Simulation summary

formula & case & method & remark & result \\
\hline
isolated neutral K–La diatomic system & lowest electronic state found, relative to the separate atoms & scalar-relativistic LDA & not checked against measurements & E_int at R = 1.2 Å 80.55 eV; E_int at R = 1.3 Å 56.24 eV; E_int at R = 1.4 Å 39.61 eV; E_int at R = 1.5 Å 27.92 eV; E_int at R = 1.6 Å 19.75 eV; E_int at R = 1.8 Å 9.788 eV \\
isolated neutral Si–As diatomic system & lowest electronic state found, relative to the separate atoms & scalar-relativistic ωB97M-V & not checked against measurements & E_int at R = 1.1 Å 49.27 eV; E_int at R = 1.2 Å 32.09 eV; E_int at R = 1.3 Å 20.10 eV; E_int at R = 1.4 Å 11.72 eV; E_int at R = 1.5 Å 5.952 eV; E_int at R = 1.6 Å 2.104 eV \\
isolated neutral P–Ir diatomic system & lowest electronic state found, relative to the separate atoms & scalar-relativistic r²SCAN & not checked against measurements; lacks spin-orbit coupling, which matters here & E_int at R = 0.9 Å 197.4 eV; E_int at R = 1 Å 120.9 eV; E_int at R = 1.1 Å 73.52 eV; E_int at R = 1.2 Å 43.81 eV; E_int at R = 1.3 Å 24.80 eV; E_int at R = 1.4 Å 12.77 eV \\
an isolated pair of neutral Br and La atoms & lowest electronic state found, relative to the separate atoms & scalar-relativistic r²SCAN & not checked against measurements & E_int at R = 0.3 Å 11394.8 eV; E_int at R = 0.35 Å 7737.8 eV; E_int at R = 0.4 Å 5292.4 eV; E_int at R = 0.45 Å 3747.0 eV; E_int at R = 0.5 Å 2750.1 eV; E_int at R = 0.6 Å 1589.0 eV \\
isolated neutral Mn–Xe diatomic system & lowest electronic state found, relative to the separate atoms & scalar-relativistic Hartree-Fock & not checked against measurements & E_int at R = 3.5 Å 0.288 eV; E_int at R = 3.75 Å 0.177 eV \\
isolated neutral Be–Te diatomic system & lowest electronic state found, relative to the separate atoms & scalar-relativistic Hartree-Fock & not checked against measurements & E_int at R = 0.4 Å 855.4 eV; E_int at R = 0.45 Å 638.5 eV; E_int at R = 0.5 Å 485.9 eV; E_int at R = 0.6 Å 286.7 eV; E_int at R = 0.7 Å 172.6 eV; E_int at R = 0.8 Å 107.7 eV \\
an isolated pair of neutral W and Os atoms & lowest electronic state found, relative to the separate atoms & scalar-relativistic Hartree-Fock & not checked against measurements & E_int at R = 0.45 Å 7422.6 eV; E_int at R = 0.5 Å 5217.6 eV; E_int at R = 0.6 Å 2629.4 eV; E_int at R = 0.7 Å 1424.8 eV; E_int at R = 0.8 Å 807.9 eV; E_int at R = 0.9 Å 470.6 eV \\
isolated neutral He–Mo diatomic system & lowest electronic state found, relative to the separate atoms & scalar-relativistic r²SCAN & not checked against measurements & E_int at R = 0.7 Å 73.99 eV; E_int at R = 0.8 Å 46.89 eV; E_int at R = 0.9 Å 30.49 eV; E_int at R = 1 Å 20.01 eV; E_int at R = 1.1 Å 13.25 eV; E_int at R = 1.2 Å 8.918 eV \\
isolated neutral C–N diatomic system & lowest electronic state found, relative to the separate atoms & scalar-relativistic r²SCAN & not checked against measurements & E_int at R = 0.25 Å 660.4 eV; E_int at R = 0.3 Å 444.2 eV; E_int at R = 0.35 Å 314.8 eV; E_int at R = 0.4 Å 232.7 eV; E_int at R = 0.45 Å 175.2 eV; E_int at R = 0.5 Å 130.0 eV \\
isolated neutral Tc–Au diatomic system & lowest electronic state found, relative to the separate atoms & scalar-relativistic PBE0 & not checked against measurements & E_int at R = 0.9 Å 424.3 eV; E_int at R = 1 Å 258.7 eV; E_int at R = 1.1 Å 160.6 eV; E_int at R = 1.2 Å 101.2 eV; E_int at R = 1.3 Å 64.38 eV; E_int at R = 1.4 Å 41.33 eV \\
isolated neutral Sc–Fe diatomic system & lowest electronic state found, relative to the separate atoms & scalar-relativistic r²SCAN & not checked against measurements & E_int at R = 0.2 Å 10225.3 eV; E_int at R = 0.25 Å 6319.7 eV; E_int at R = 0.3 Å 4052.5 eV; E_int at R = 0.35 Å 2712.3 eV; E_int at R = 0.4 Å 1896.4 eV; E_int at R = 0.45 Å 1379.3 eV \\
isolated neutral Be–Ba diatomic system & lowest electronic state found, relative to the separate atoms & scalar-relativistic ωB97M-V & not checked against measurements & E_int at R = 2.6 Å 0.818 eV \\